Computed values

formula; symmetry; experimental value; method; result
ThNi8Si5; #140; -; r2SCAN; mean atomic volume 12.3 Å³/atom
Ba5Mn3O12; #166; -; r2SCAN+U; mean atomic volume 15.4 Å³/atom
PbHfF7; #1; -; r2SCAN; "crystal density 6.29 g/cm³; cohesion energy 4.95 eV per atom"
LiLuSe2; #123; -; HSE06; "theoretical direct gap Eg^dir 1.02 eV; crystal density 6.43 g/cm³"
Tm(OH)3; #1; Tm(OH)3 (P63/m): density = 6.28 g/cm³; optB86b-vdW; "crystal density 5.55 g/cm³; formation energy with respect to competing phases 21 meV atom⁻¹"
Li4MgNiSn2; #25; -; r2SCAN; mean atomic volume 16.4 Å³/atom
TiW3O8; #1; -; r2SCAN; "shear elastic modulus 116 GPa; E-modulus 305 GPa"
Na4EuSi2Te6; #5; Na4EuSi2Te6 (phase not stated): density = 4.355 g/cm³ (X-ray density); PBE; "crystal density 4.23 g/cm³; formation energy with respect to competing phases -4 meV atom⁻¹; cohesion energy 3.08 eV per atom"